monoclinic CuAgCo2 [Cm, No. 8] by vdW-DF-cx -> average DOS within approximately ±0.2 eV of the Fermi level 0.912 states/eV per atom, Fermi-surface average of vF 2.888 10⁵ m/s, DOS spin polarization near EF -63.43 %, maximum atom-resolved spin moment 1.567 μB
hexagonal Mo2WC3(11-20) surface [P-6m2, No. 187], 5.8 Å film by LDA -> average DOS within approximately ±0.2 eV of the Fermi level 0.572 states/eV per atom
cubic silver(111) surface [Fm-3m, No. 225], 12.0 Å film by WC -> average DOS within approximately ±0.2 eV of the Fermi level 0.291 states/eV per atom
tetragonal NiZr2(101) surface [I4/mcm, No. 140], 8.0 Å film by PBEsol -> average DOS within approximately ±0.2 eV of the Fermi level 1.214 states/eV per atom
orthorhombic YLaTe6 [Amm2, No. 38], ultrathin sheet, 1 layer by LDA -> average DOS within approximately ±0.2 eV of the Fermi level 0.260 states/eV per atom
delta′-NbN [P63/mmc], (10-10) surface, 12.8 Å film by r2SCAN -> average DOS within approximately ±0.2 eV of the Fermi level 0.345 states/eV per atom
trigonal PtSeTe [P3m1, No. 156], ultrathin sheet, 3 layers by LDA -> average DOS within approximately ±0.2 eV of the Fermi level 0.287 states/eV per atom
WTa, (100)-cut slab, about 8 Å thick, with Nb for the outermost Ta by r2SCAN -> average DOS within approximately ±0.2 eV of the Fermi level 1.019 states/eV per atom
orthorhombic ZnMn2S3(001) surface [Immm, No. 71], 21.4 Å film by LDA (remark: not the ground state) -> average DOS within approximately ±0.2 eV of the Fermi level 0.484 states/eV per atom, DOS spin polarization near EF -13.69 %, maximum atom-resolved spin moment 4.521 μB
MoSi2-type Au2Al [I4/mmm], (001) surface, 13.1 Å film by PBE -> average DOS within approximately ±0.2 eV of the Fermi level 0.265 states/eV per atom
hexagonal InNbScC(10-10) surface [P63mc, No. 186], 8.4 Å film by PBE -> average DOS within approximately ±0.2 eV of the Fermi level 0.767 states/eV per atom
monoclinic ZrHfN2(010) surface [C2/m, No. 12], 8.1 Å film by PBE -> average DOS within approximately ±0.2 eV of the Fermi level 0.581 states/eV per atom